First-principles data

When the recoil ejection of HfCl2 from the surface of amorphous HfO2 with 6.7 OH per nm², then modified (OH replaced by Cl: 3.3 per nm²) (kick along the outward normal to the group HfCl2 as a whole with ligands that it shared with its neighbours, which has 5 Hf-O and 2 Cl-Hf bonds to the surface and whose Hf lies 3.39 Å below the highest atom, 1.19 nm² cell at 0 K, one trajectory after a recoil of 19.18 eV) is calculated with r2SCAN molecular dynamics (remark: may be off, as the trajectory didn't conserve energy well; a learned potential made the glass), the gain in potential energy (at 14.8 fs) is 2.75 eV, the gain in potential energy (at 29.8 fs) is 5.77 eV, the gain in potential energy (at 46.3 fs) is 7.80 eV, the gain in potential energy (at 67.3 fs) is 9.27 eV, the gain in potential energy (at 88.3 fs) is 9.86 eV and the gain in potential energy (at 112.3 fs) is 10.50 eV.

When a surface O atom (bonded to H and Si, and to Fe of the adsorbate; 0.1 Å above the adsorbate-free surface's top heavy atom) beside the adsorbed product of the step O-Fe(C5H5)* + H2S → O-Fe(SH)* + CpH (earlier: FeCp2 binds at O-H and loses Cp as CpH) on hydroxylated α-cristobalite SiO2(101) (single silanols, 4.9 OH/nm²) (adsorption density 0.61 nm⁻²) is calculated with r2SCAN on r2SCAN+rVV10 geometries (remark: the product may have lower forms), the Bader charge of O (ground state) is -1.46 e and the Bader charge of O (with the core hole, counting its charge) is -0.87 e.